We ran optB88-vdW//rev-vdW-DF2 on Mo(C6H6)2 on Mo(110) with 9.1 preadsorbed O atoms per nm² (A = 1.75 nm²) (remark: the same calculation in rev-vdW-DF2 missed its lab check on clean surfaces) and found that its adsorption energy, with more negative values meaning stronger binding is -1.70 eV and its E_ads − E_ads(clean surface), positive if weaker is 0.19 eV.
We ran rev-vdW-DF2//r2SCAN+rVV10 on the reaction Ru(EtCp)(NC4H4) → C11H12NRu* + H* (by C-H scission; Ru(EtCp)(NC4H4) = (ethylcyclopentadienyl)(pyrrolyl)ruthenium) at a full inhibitor layer of (dimethylamino)trimethylsilane (bound by SiMe3(NMe2) → SiC5H14N* + ½ H2; 1.9 per nm²) on bare Ru(0001) (1.57 nm² cell) (remark: not checked against measurements; the inhibitors move aside, over an unknown barrier; the top may be a constrained point on the way into the layer) and found that its TS energy relative to separated reactants is 0.07 eV and its change in transition-state energy on inhibition, inhibited minus uninhibited, most favourable site on each surface is 3.14 eV.